GaN, Na substituting for Ga (Na_Ga), charge -1, spin 1/2, about Cs symmetry, nucleus: Ga with 4 N at 1.87 to 1.98 Å, 3.96 Å from the atom with the most spin, mean of 2 alike
functional: r²SCAN on HSE06 geometries
C_Q(⁶⁹Ga): -19.5 MHz
integrated spin magnetization in the atom's Voronoi volume: -0.001 electrons